At the r2SCAN+rVV10 level, monoclinic C14H18Cl4 (space group P21/c, #14) shows an effective mass of holes at 4° to the a-axis of 9.1 m₀ and a mh* (∥ b) of 21 m₀.
According to r2SCAN, orthorhombic Na3NbS4 (sodium niobium sulfide) (space group Fdd2, #43) has a hole effective mass along the c axis of 7.4 m₀, a mh* (∥ b) of 14 m₀ and a hole effective mass along the a axis of 27 m₀.
According to r2SCAN, tetragonal PrGdCu2O2S2 (space group P4mm, #99) has a mh* (ab plane) of 0.95 m₀ and a hole effective mass along the c axis of 4.9 m₀.
According to r2SCAN+rVV10, rhombohedral Tl2InSbCl6 (space group R3, #146) has a mh* (ab plane) of 1.4 m₀ and a hole effective mass along the c axis of 1.7 m₀.
At the r2SCAN level, trigonal KInSiF6 (space group P312, #149) shows a mh* (ab plane) of 3.2 m₀ and a hole effective mass along the c axis of 2.5 m₀.
According to r2SCAN+rVV10, V(SH)S (space group P21/m) has a mh* (∥ b) of 1.7 m₀, an effective mass of holes at 3° to the a-axis of 3.5 m₀ and a mh at 3° to the (001) plane normal of 6.4 m₀.
According to r2SCAN+rVV10, rhombohedral AlGeTe (space group R-3m, #166) has a mh* (ab plane) of 1.1 m₀ and a hole effective mass along the c axis of 0.15 m₀.
At the r2SCAN level, orthorhombic Ca3SiH2 (space group Cmcm, #63) shows a hole effective mass along the a axis of 0.28 m₀, a mh* (∥ b) of 2.3 m₀ and a hole effective mass along the c axis of 2.9 m₀.
At the r2SCAN+rVV10 level, orthorhombic BaAu2SiTe4 (space group I222, #23) shows a mh* (∥ b) of 0.21 m₀, a hole effective mass along the c axis of 0.35 m₀ and a hole effective mass along the a axis of 2.0 m₀.
At the r2SCAN+rVV10 level, triclinic C24H20Br2O6 (space group P-1, #2) shows a hole effective mass at 22° from [110] of 4.7 m₀ and a hole effective mass at 10° from [1−10] of 11 m₀.
At the r2SCAN level, monoclinic CrSbSe (space group P21/c, #14) shows an effective hole mass mh parallel to [101] of 0.19 m₀, an effective hole mass mh parallel to [10−1] of 0.54 m₀ and a mh* (∥ b) of 0.96 m₀.
At the r2SCAN+U level, Ag4CoF7 (space group P-1) shows an effective mass of holes at 5° to the a-axis of 2.7 m₀, a mh* (12° from b) of 8.2 m₀ and a mh at 12° to the (001) plane normal of 9.9 m₀.
At the r2SCAN+rVV10 level, triclinic K2NaIBr6 (space group P-1, #2) shows a hole effective mass at 13° from [110] of 2.5 m₀, a mh at 13° to the (001) plane normal of 14 m₀ and a hole effective mass at 12° from [1−10] of 43 m₀.
According to r2SCAN+rVV10, C9H8Br2O (space group P21/c) has a mh* (∥ b) of 1.7 m₀ and a hole effective mass along the a axis of 6.1 m₀.
At the r2SCAN+rVV10 level, triclinic C10H7ClN4 (space group P-1, #2) shows a hole effective mass at 25° from [111] of 7.6 m₀, a hole effective mass at 29° from [1−1−1] of 12 m₀ and a hole effective mass at 5° from [11−1] of 19 m₀.
According to r2SCAN, ZnSnF6 (space group P-31c) has a mh* (ab plane) of 7.7 m₀ and a hole effective mass along the c axis of 3.1 m₀.
According to r2SCAN+rVV10, rhombohedral Na4Er3YSe8 (sodium erbium yttrium selenide) (space group R-3m, #166) has a mh* (ab plane) of 0.53 m₀ and a hole effective mass along the c axis of 3.0 m₀.
At the r2SCAN level, monoclinic BiCuO2 (bismuth copper oxide) (space group C2/m, #12) shows an effective mass of holes at 13° to the bc-plane normal of 1.7 m₀, a mh* (∥ b) of 3.0 m₀ and a mh at 13° to [001] of 11 m₀.
At the r2SCAN level, monoclinic NaGaCr2O8 (sodium gallium chromium oxide) (space group C2/m, #12) shows a mh* (∥ b) of 1.4 m₀, a hole effective mass at 17° from [10−1] of 2.0 m₀ and a hole effective mass at 5° from [101] of 34 m₀.
According to r2SCAN, hexagonal Ba3InRh2O9 (barium indium rhodium oxide) (space group P63/mmc, #194) has a mh* (ab plane) of 9.2 m₀ and a hole effective mass along the c axis of 2.1 m₀.
According to r2SCAN+U, orthorhombic K2MoO2(PO4) (space group Fmm2, #42) has a hole effective mass along the a axis of 5.3 m₀ and a hole effective mass along the c axis of 17 m₀.
At the r2SCAN level, monoclinic Gd3YAl4O12 (gadolinium yttrium aluminum oxide) (space group Pm, #6) shows a mh at 16° to the (001) plane normal of 2.5 m₀, a mh* (∥ b) of 3.5 m₀ and an effective mass of holes at 16° to the a-axis of 4.3 m₀.
According to r2SCAN, orthorhombic RbBi3O4Br2 (space group Amm2, #38) has a mh* (∥ b) of 1.1 m₀, a hole effective mass along the c axis of 3.0 m₀ and a hole effective mass along the a axis of 11 m₀.
At the r2SCAN+rVV10 level, tetragonal Fr2PdI2Cl4 (space group I4/mmm, #139) shows a mh* (ab plane) of 1.8 m₀ and a hole effective mass along the c axis of 1.2 m₀.
According to r2SCAN, monoclinic LaNb7O12 (lanthanum niobium oxide) (space group P21/c, #14) has a mh at 10° to [001] of 1.6 m₀, a mh* (∥ b) of 2.8 m₀ and an effective mass of holes at 10° to the bc-plane normal of 5.9 m₀.
According to r2SCAN+rVV10, triclinic C16H32O4 (space group P-1, #2) has a hole effective mass at 21° from [1−11] of 11 m₀, a hole effective mass at 9° from [10−1] of 14 m₀ and a hole effective mass at 26° from [111] of 30 m₀.
According to r2SCAN+rVV10, orthorhombic ordered Mg0.5Zn0.5Se (space group Pnma, #62) has a mh* (∥ b) of 0.35 m₀, a hole effective mass along the a axis of 2.0 m₀ and a hole effective mass along the c axis of 7.2 m₀.
According to r2SCAN+U, Li2UMoO6 (space group P1) has a hole effective mass at 12° from [10−1] of 8.8 m₀, a hole effective mass at 18° from [1−11] of 18 m₀ and a mh* (3° from b) of 45 m₀.
According to r2SCAN, hexagonal CaGa2P2 (calcium gallium phosphide) (space group P63/mmc, #194) has a mh* (ab plane) of 0.40 m₀ and a hole effective mass along the c axis of 0.097 m₀.
According to r2SCAN+U+rVV10, NaMn5Cl12 (space group C2/m) has a mh at 12° to [001] of 7.9 m₀, a mh* (∥ b) of 16 m₀ and an effective mass of holes at 12° to the bc-plane normal of 30 m₀.
According to r2SCAN+rVV10, monoclinic CsGeI2Br (space group Cm, #8) has an effective mass of holes at 5° to the a-axis of 0.085 m₀, a mh* (∥ b) of 0.10 m₀ and a mh at 5° to the (001) plane normal of 0.27 m₀.
According to r2SCAN, tetragonal PuHO (space group P4/nmm, #129) has a mh* (ab plane) of 2.8 m₀ and a hole effective mass along the c axis of 1.7 m₀.